ordered In0.75Ga0.25As0.75Sb0.25 [Pmm2] by HSE06 -> formation energy -0.31 eV/atom
NbMoSeTe3 [P3m1], under biaxial strain of -3% in the (0001) plane by r2SCAN -> net magnetic moment 0.13 μB/atom
Sr3Li2Mg2P4 [P-3m1] by HSE06 -> lowest optical phonon at the zone centre (negative if imaginary) 71.58 cm⁻¹
zinc-blende magnesium telluride by RPA@r²SCAN -> formation energy -1.10 eV/atom; vs lab value: MgTe (phase not stated): formation enthalpy = -50 kcal/mol (298 K)
TiVN [P3m1] by WC -> formation energy -1.26 eV/atom
ordered PbZnS1.5Se0.5 [P3m1] by HSE06 -> calculated smallest direct gap 2.188 eV
Sr2AuSb [Fm-3m] by LDA -> calculated band gap 0.55 eV
D022 TaAl3 [I4/mmm], +2.25% shear strain between [100] and [001] by PBEsol (remark: without LO-TO splitting) -> highest zone-center phonon frequency 361 cm-1
YScN2 [C2/m] by r²SCAN+SOC -> formation energy -2.01 eV/atom
MgCdZnO3 [P3m1], under 5 GPa pressure by PBEsol -> volume 12.7 Å³/atom
Cs2TlVSe4 [I-42m], -1.5% strain applied along the [110] axis by MACE-MPA-0+D3(BJ) (machine-learned potential) -> energy relative to the unstrained cell 0.156 meV/atom, uniaxial stress, positive in tension -0.094 GPa
Fr2PdH6 [Fm-3m], at 3 GPa by PBEsol (remark: without LO-TO splitting) -> highest zone-center phonon frequency 1974 cm-1
Hf3GeC [Cmcm], at the lattice parameters of Hf3SiC by PBEsol -> lowest optical phonon at the zone centre (negative if imaginary) 93.00 cm⁻¹
ordered Ta0.5Nb0.5As2 [Cm], -1.5% strain applied along the [001] axis by r2SCAN -> lattice constant a 9.360 Å, lattice constant b 3.429 Å, lattice constant c 7.701 Å, density 8.830 g/cm³, mean distance to the nearest neighbour 2.601 Å, shortest distance from Ta to its first shell of neighbours 2.649 Å
Cd5HgZn2Se8 [P3m1] by PET-OMAD-S (machine-learned potential) -> volume 26.8 Å³/atom
Cd2MgZn3Se6 [P1], at the lattice parameters of Cd2MgZn3S6 by HSEsol -> calculated band gap 2.58 eV